First-principles data

La2TlO4F (C2/m) by PBEsol => average distance from the La site to its 8 nearest neighbors 2.510 Å